Computed values

Calculations on the S_O–v_O center in alpha-quartz silica (overall spin moment 1 μB when the defect charge is +1, 0 μB when it is 0, metastable arrangement when it is +1) with HSE06 (remark: one charge is never the lowest (negative U)) yield a generalised configuration coordinate offset ΔQ between the +1 and 0 charge states of 1.90 amu^½ Å and a max. atomic displacement, +1/0 of 0.13 Å.
With r2SCAN, we obtain for the Te_Si–v_Si center in c-silicon (spin magnetic moments of 2 and 1 μB in charge states 0 and -1, respectively) (remark: the spin is unsure) a generalised configuration coordinate offset ΔQ between the 0 and -1 charge states of 2.77 amu^½ Å and a max. atomic displacement, 0/-1 of 0.19 Å.
Calculations on the Liᵢ defect in monoclinic hafnium oxide in P2₁/c (spin magnetic moments of 1 and 0 μB in charge states 0 and -1, respectively) with HSE06 (remark: one charge is never the lowest (negative U)) yield a generalised configuration coordinate offset ΔQ between the 0 and -1 charge states of 2.52 amu^½ Å and a max. atomic displacement, 0/-1 of 0.13 Å.
With DD-r²SCAN, we obtain for the Sb_N defect in wurtzite gallium nitride (spin magnetic moments of 1 and 2 μB in charge states +3 and +2, respectively) (remark: the spin is unsure) a generalised configuration coordinate offset ΔQ between the +3 and +2 charge states of 6.90 amu^½ Å and a max. atomic displacement, +3/+2 of 0.62 Å.
Calculations on the C_Si–Hᵢ center in β-silicon nitride (spin magnetic moments of 0 and 1 μB in charge states +1 and 0, respectively) with DD-r²SCAN (remark: one charge is never the lowest (negative U)) yield a generalised configuration coordinate offset ΔQ between the +1 and 0 charge states of 1.35 amu^½ Å and a max. atomic displacement, +1/0 of 0.79 Å.
With DD-r²SCAN, we obtain for the Se_O defect in alpha-alumina in R3̄c (spin magnetic moments of 0 and 1 μB in charge states +2 and +1, respectively) (remark: one charge is never the lowest (negative U)) a generalised configuration coordinate offset ΔQ between the +2 and +1 charge states of 7.79 amu^½ Å and a max. atomic displacement, +2/+1 of 0.80 Å.
With HISS, we obtain for a vacancy of In in zinc-blende InP in F-43m (net spin 1 μB at charge -2 and 0 μB at charge -3) a generalised configuration coordinate offset ΔQ between the -2 and -3 charge states of 4.71 amu^½ Å and a max. atomic displacement, -2/-3 of 0.44 Å.
Calculations on F on C's site next to a vacancy of Si in 4H-SiC in P63mc (on the hexagonal site of C and the quasi-cubic site of Si, net spin 1 μB at charge 0 and 0 μB at charge -1) with DD-r²SCAN yield a generalised configuration coordinate offset ΔQ between the 0 and -1 charge states of 0.76 amu^½ Å and a max. atomic displacement, 0/-1 of 0.07 Å.
With HSE06, we obtain for the Pd_Si defect in zinc blende SiGe in F4̄3m (ordered alloy, total magnetic moment 1 μB for q = -1 and 0 μB for q = -2) (remark: the spin is unsure) a generalised configuration coordinate offset ΔQ between the -1 and -2 charge states of 3.60 amu^½ Å and a max. atomic displacement, -1/-2 of 0.22 Å.
Calculations on the Oᵢ defect in bixbyite indium oxide in Ia3̄ (spin magnetic moments of 1 and 0 μB in charge states +1 and 0, respectively) with r2SCAN yield a generalised configuration coordinate offset ΔQ between the +1 and 0 charge states of 2.46 amu^½ Å and a max. atomic displacement, +1/0 of 0.18 Å.
Calculations on the Cr_Ge defect in diamond-cubic germanium in Fd3̄m (spin magnetic moments of 2 and 3 μB in charge states 0 and -1, respectively) with HISS (remark: may be a broken-symmetry spin state) yield a generalised configuration coordinate offset ΔQ between the 0 and -1 charge states of 3.15 amu^½ Å and a max. atomic displacement, 0/-1 of 0.15 Å.
Calculations on the Cr_Ga defect in β-gallium oxide (gallium site having 6 oxygen neighbours, mean distance 2.00 Å, excess of spin-up over spin-down worth 1 μB at charge +2 and 2 μB at charge +1, charge +2 relaxed to a metastable form) with HSE06 (remark: may be a broken-symmetry spin state) yield a generalised configuration coordinate offset ΔQ between the +2 and +1 charge states of 2.45 amu^½ Å and a max. atomic displacement, +2/+1 of 0.25 Å.
Calculations on Li on Zr's site in monoclinic ZrO2 in P21/c (net spin 1 μB at charge 0 and 0 μB at charge -1) with r2SCAN yield a generalised configuration coordinate offset ΔQ between the 0 and -1 charge states of 2.85 amu^½ Å and a max. atomic displacement, 0/-1 of 0.33 Å.
With HSE06, we obtain for Hf on In's site next to a vacancy of O in InGaZnO4 in P2/m (with its cations ordered, on the In site with 6 O neighbours at a mean 2.19 Å and the O site with 1 Ga + 3 In neighbours at a mean 2.15 Å, net spin 1 μB at charge +2 and 0 μB at charge +1, in a metastable form at charge +1) (remark: one charge is never the lowest (negative U); the pair isn't bound at some charges) a generalised configuration coordinate offset ΔQ between the +2 and +1 charge states of 4.37 amu^½ Å and a max. atomic displacement, +2/+1 of 0.25 Å.
Calculations on the Os_C defect in diamond (carbon) (spin magnetic moments of 0 and 1 μB in charge states 0 and -1, respectively) with r2SCAN (remark: one charge would lose its carrier to a band) yield a generalised configuration coordinate offset ΔQ between the 0 and -1 charge states of 1.69 amu^½ Å and a max. atomic displacement, 0/-1 of 0.12 Å.
With HSE06, we obtain for interstitial H atom in the vicinity of the a-HfO₂/a-InGaZn₄O₇ interface (site in a-HfO₂ at 0.7 Å from interface no. 2, bound to 1 O in the +1 state and to 1 In plus 1 Zn in the -1 state) (remark: one site in one model; one charge is only metastable; its depth differs with its charge; this method missed its lab check; includes rebonding) a mass-weighted structural difference between the equilibrium geometries in charge states +1 and -1 of 10.3 amu^½ Å.